Calculated properties

According to DFT (PBEsol), In₃GaAl₂P₃Sb₂As [R3, #146] has an energy of formation of -0.15 eV/atom. At the DFT-LDA level, YSc4AlN6 [C2/m] (remark: doubtful: it includes the strain energy of another functional's geometry) shows an energy of formation of -2.10 eV/atom. At the PET-OMAD-S (machine-learned potential) level, Ag₇Cu₃ [P4mm, #99] shows an energy of formation of 0.05 eV/atom. At the BLYP level, ordered K₀.₅Rb₀.₅PtF₆ [R3̄m, #166] (remark: doubtful: it includes the strain energy of another functional's geometry) shows an energy of formation of -1.85 eV/atom. At the MACE-MPA-0 (machine-learned potential) level, CeFe₂P₂ [I4/mmm, #139] shows an energy of formation of -1.01 eV/atom. According to SevenNet-l3i5 (machine-learned potential), CsNa5Bi2 [P3m1] (remark: doubtful: it relaxed to a cell whose proportions differ from the given one's by over 8%) has an energy of formation of -0.39 eV/atom. At the DFT (r2SCAN) level, Ca2RhGeSn [C2/m] shows an energy of formation of -0.78 eV/atom. At the r2SCAN+rVV10 level, Ca2MnO4 [Pbam] (remark: doubtful: it includes the strain energy of another functional's geometry) shows an energy of formation of -2.83 eV/atom. According to DFT (PBEsol), ordered Ba₂InTe₁.₅Se₂.₅ [P1, #1] has an energy of formation of -1.25 eV/atom. At the rev-vdW-DF2 level, Al5P4Sb [I-4] (remark: doubtful: it includes the strain energy of another functional's geometry) shows an energy of formation of -0.54 eV/atom. At the SG4 level, La₂Pt₃HfGe₄ [P4̄m2, #115] (remark: doubtful: it includes the strain energy of another functional's geometry) shows an energy of formation of -0.99 eV/atom. At the SevenNet-l3i5 (machine-learned potential) level, VPd₇ [I4/mmm, #139] shows an energy of formation of -0.16 eV/atom.